According to BLYP, the ordered Sn0.5Ge0.5S0.5Te0.5 (010) surface [No. 8] (film 6.3 angstroms in thickness) (remark: doubtful: it includes the strain energy of another functional's geometry) has a surface energy of 0.15 J m⁻².